formula & space group & system & functional & remark & result & lab value \\
\hline
selenious anhydride (SeO2) & #135 & applied [110]–[001] shear of +2.25% & GW (G₀W₀@r2SCAN) & - & calculated band gap 5.6 eV & - \\
Li3Tl & #225 & - & DFT (r2SCAN) & - & frequency of the lowest Γ-point optical mode (negative values denote imaginary frequencies) 182.2 cm-1 & - \\
Al2PSb & #156 & - & SCAN0 & - & calculated band gap 1.9 eV & - \\
V2Ga3 & C2/m & on the lattice of V2Al3 & DFT (r2SCAN) & - & mean density of states in a window of roughly ±0.2 eV centred on E_F 0.365 states/eV per atom & - \\
Fe5Al3 & #229 & - & r2SCAN+rVV10 & - & ΔE_f -0.1 eV/atom & - \\
Al4C2SSe & #82 & - & PBEsol on HSE06 bands+SOC & - & spherically averaged electron mobility μ_n (300 K) 450.7 cm²/Vs; electron mobility in the ab plane at 300 K 513.6 cm²/Vs; μ_e,∥c (300 K) 325.0 cm²/Vs; directionally averaged hole mobility at 300 K 60.53 cm²/Vs; hole mobility in the ab plane at 300 K 64.54 cm²/Vs; μ_h along c at 300 K 52.51 cm²/Vs & - \\
CdZnS2 & #115 & under uniaxial strain of +0.8% in the [001] direction & hybrid DFT (HSE06) & - & calculated band gap 2.4 eV & - \\
La2HfZrO7 & Cm & - & MACE-MPA-0 (machine-learned potential) & - & ΔE_f -3.6 eV/atom & - \\
PbGe2SeTe2 & P3m1 & - & SCAN+rVV10 & - & calculated smallest valence-to-conduction band gap at the same k-point 0.711 eV & - \\
KNaAsH & #156 & - & DFT-PBEsol & - & elastic constant C13 3.43 GPa; elastic constant C33 28.93 GPa; elastic constant C44 4.14 GPa; Poisson's ratio (Hill) 0.282; speed of sound (longitudinal, polycrystalline) 3.466 km s⁻¹; polycrystalline transverse sound velocity 1.908 km s⁻¹ & - \\
InAl6N7 & #160 & - & DFT (r2SCAN) & - & ΔE_f -1.3 eV/atom & - \\
NaCdP & #216 & - & DFT-PBEsol & - & bulk modulus B_0 51 GPa & - \\
Ba2CoIn & #160 & - & hybrid DFT (HSE06) & without LO-TO splitting & maximum zone-center phonon frequency (no LO-TO splitting) 157 cm-1 & - \\
Zr4CuZn & #123 & - & OFR2 & - & average volume per atom 19 A^3/atom & - \\
Eu3MgSe2Te2 & #160 & - & DFT-PBEsol & - & average volume per atom 28 A^3/atom & - \\
Tl3InP2Bi2 & C2 & - & MACE-MPA-0 (machine-learned potential) & - & polycrystalline transverse sound velocity 1.190 km s⁻¹; elastic Debye temperature θ_D 123.7 K & - \\
Ag2ZnSiS4 & #31 & - & mBEEF & - & calculated band gap 2.1 eV & Ag2ZnSiS4 (monoclinic, Pc): band gap = 3.28 eV (direct) \\
Cs2Ni2CoS4 & #69 & - & DFT (r2SCAN) & - & net spin moment 0.1 μB/atom & - \\
Pb2S3 & #166 & - & r2SCAN+rVV10 & without LO-TO splitting & maximum zone-center phonon frequency (no LO-TO splitting) 237 cm-1 & - \\
LuAuOS & #67 & at the lattice parameters of LaAuOS & DFT (LDA) & - & calculated smallest valence-to-conduction band gap at the same k-point 0.281 eV & - \\
Zn2CdAl2Se6 & P1 & - & SevenNet-0 (machine-learned potential) & - & average volume per atom 26 A^3/atom & - \\
La2Br4ICl & Amm2 & +1.2% shear strain between [010] and [100] & DFT-PBEsol & - & strain energy E_s 0.283 meV/atom; tangential stress 0.235 GPa & - \\
MoSi5Sn6 & #156 & - & DFT (r2SCAN) & - & ΔE_f 0.4 eV/atom & - \\
CuIn3Sb2Te2 & #115 & under uniaxial strain of -1% in the [100] direction & HISS & - & calculated band gap 0.9 eV & - \\